Computed values

r2SCAN+rVV10 run on Au5Ge2As3 (Pnma) finished: magnetic moment = 0.0 μ_B/atom
r2SCAN+rVV10 run on As1 B1 O3 Se1 (C2/m, no. 12) finished: magnetic moment = 0.0 μ_B/atom
r2SCAN run on Sc6 Si1 (P1̄, no. 2) (remark: the magnetic order is undecided) finished: magnetic moment = 0.1 μ_B/atom
r2SCAN run on Al1 In2 O4 (P6₃/mmc, no. 194) finished: magnetic moment = 0.0 μ_B/atom